{"formula": "CuPbAsO4", "sg": "P-1", "case": "-1.5% (001) biaxial strain", "xc": "PBEsol", "static dielectric constant": 13.2}